r²SCAN+rVV10 predicts that CsPbBiI6 (P312) has an electron band mass of 1.30 m_0.
DFT-r2SCAN predicts that BaPd8O16 (Pc) has a minimum Pd–O interatomic distance of 1.97 Å and a minimum Ba–O interatomic distance of 2.91 Å.
r²SCAN+rVV10 shifted to the HSE06 gap gives Rb2YAcS4 (P2/m) a direct absorption edge (α = 1 μm⁻¹) of 3.59 eV, a calculated absorption edge offset above Eg of 0.18 eV, a direct absorption edge (α = 10 μm⁻¹) of 3.94 eV, an α at 589 nm (direct transitions only) of 0.00 per μm and a theoretical maximum power conversion efficiency of a 0.5 μm thick solar cell from direct absorption of 1.0 %.
r²SCAN+rVV10 gives Sb-121 Mossbauer data on chalcopyrite MgSnSb2 a Sb Mössbauer isomer shift with respect to InSb of 0.28 mm/s, a Sb Mössbauer quadrupole coupling constant e²qQ of 14.63 mm/s, an electric field gradient Vzz at Sb of -33.4 ×10²¹ V/m² and an EFG asymmetry (Sb) of 0.66.
DFT-r2SCAN predicts that Ca2Rh4InGa3 (P-4m2) has a bulk elastic modulus of 109 GPa.
DFT-HSE06 predicts that Ra2Cu2PuSe5 (C2/m) has a calculated band gap of 0.24 eV.
DFT-r2SCAN predicts that YAlSn (Cmcm) has an elastic constant C11 of 134 GPa, an elastic constant C12 of 60.7 GPa, an elastic constant C13 of 32.2 GPa, an elastic constant C22 of 107 GPa, an elastic constant C23 of 25.4 GPa and an elastic constant C33 of 176 GPa.
DFT-r2SCAN predicts that Sr2Pd4PtSn3 (P-4m2) has a Fermi-level density of states of 0.52 per eV per atom.
r²SCAN+U+rVV10 predicts that KAgMnCl4 (P21/m) has an electric field gradient Vzz at K of -1.05 ×10²¹ V/m², an EFG asymmetry (K) of 0.42, a magnitude of the K quadrupole coupling constant of 1.53 MHz, a highest ν_NQR(K) of 0.790 MHz, an electric field gradient Vzz at Ag of -6.37 ×10²¹ V/m² and an EFG asymmetry (Ag) of 0.77.
DFT-r2SCAN gives Ca3La3Pt4 (Amm2) a mean Bader basin volume V_Bader of Ca of 17.0 Å3, a mean Bader basin volume V_Bader of La of 23.7 Å3 and a mean Bader basin volume V_Bader of Pt of 34.1 Å3.
DFT-r2SCAN predicts that TiFeRhAl (F-43m) has an average net Bader charge per Ti atom of 1.45 e, an average net Bader charge per Fe atom of -0.97 e, an average net Bader charge per Rh atom of -2.31 e and an average net Bader charge per Al atom of 1.83 e.
r²SCAN shifted to the HSE06 gap+SOC predicts that RbBi(SeO4)2 (R-3) has a direct absorption edge (α = 1 μm⁻¹) of 4.44 eV, a calculated absorption edge offset above Eg of 0.08 eV, a direct absorption edge (α = 10 μm⁻¹) of 4.55 eV, an α at 589 nm (direct transitions only) of 0.00 per μm and a theoretical maximum power conversion efficiency of a 0.5 μm thick solar cell from direct absorption of 0.0 %.
DFT-r2SCAN gives Sr2AgN (Cmcm) an elastic constant C11 of 80.5 GPa, an elastic constant C12 of 23.2 GPa, an elastic constant C13 of 25.2 GPa, an elastic constant C22 of 71.5 GPa, an elastic constant C23 of 28.6 GPa and an elastic constant C33 of 90.0 GPa.
r²SCAN+U+rVV10 gives Na3Fe2Cl8 (C2/m) an electric field gradient Vzz at Fe of 10.6 ×10²¹ V/m² and an EFG asymmetry (Fe) of 0.23.
r²SCAN shifted to the HSE06 gap gives Li3Ca2RuO6 (C2/m) a static refractive index n(0) of 2.05, a high-frequency dielectric constant of 4.19, a refractive index n (λ = 589 nm) of 2.14, a long-wavelength birefringence of 0.055, a birefringence value (Δn) at λ = 589 nm of 0.057 and an Abbe number Vd of 14.
r²SCAN+U predicts that Sr2CoMoO6 (Fm-3m) has an electron DOS effective mass of 1.7 m_0, a 300 K effective density of conduction-band states NC of 5.7e+19 cm^-3, an energy separation to the next conduction band of the same spin of 0.32 eV, an effective mass of holes of 4.9 m_0, a DOS effective mass m*_DOS (holes) of 9.4 m_0 and an effective valence band density of states (300 K) of 7.2e+20 cm^-3.
r²SCAN+rVV10 predicts that Fr2YCuBr6 (Fm-3m) has an electron band mass of 0.47 m_0.
DFT-r2SCAN gives NiCu5Zn4 (P4/mmm) an electron occupation of the 3d subshell per nickel atom of 9.0, a normalized first moment of the occupied Ni 3d projected density of states about EF of -1.54 eV, an electron occupation of the 3d subshell per copper atom of 9.8, a normalized first moment of the occupied Cu 3d projected density of states about EF of -3.37 eV, an electron occupation of the 3d subshell per zinc atom of 10 and a normalized first moment of the occupied Zn 3d projected density of states about EF of -7.76 eV.
DFT-r2SCAN gives PdAg6Zn10 (P-31m) an optical absorption per unit volume of a small spherical particle in water between 400 and 700 nm of 14 μm²/μm³ and an optical absorption per unit volume of a small spherical particle in water between 700 and 1350 nm of 2.5 μm²/μm³.
DFT-r2SCAN gives Ruddlesden-Popper strontium orthostannate (I4/mmm) an effective mass of electrons in the (001) plane of 0.36 m_0 and an effective mass of electrons along the crystallographic c axis of 0.42 m_0.
DFT-r2SCAN gives ScAlB4 (Pbam) a reflectance at 450 nm of 43 %, a reflectance at 550 nm of 45 %, a reflectance at 633 nm of 49 % and a reflectance at 650 nm of 49 %.
r²SCAN+rVV10 gives MgScInI6 (P312) an electric field gradient Vzz at I of -20.9 ×10²¹ V/m², an EFG asymmetry (I) of 0.37, a magnitude of the I quadrupole coupling constant of 348 MHz and a highest ν_NQR(I) of 102 MHz.
DFT-r2SCAN gives Sr2Ag4AuZn3 (P-4m2) an unscreened Drude ħω_p of 5.53 eV, a lowest bare plasma energy over all polarisations of 4.75 eV, a lowest bulk plasmon energy of 8.28 eV, a −ε′/ε″ (633 nm) of 1.2, a percentage of solar radiation absorbed by an opaque slab of 22 % and a daylight transmittance of a 10 nm film of 34 %.
r²SCAN shifted to the HSE06 gap predicts that SrAgScSe3 (C2/m) has a static refractive index n(0) of 2.68, a high-frequency dielectric constant of 7.20, a refractive index n (λ = 589 nm) of 3.08, a long-wavelength birefringence of 0.029, a birefringence value (Δn) at λ = 589 nm of 0.133 and a direct absorption edge (α = 1 μm⁻¹) of 2.08 eV.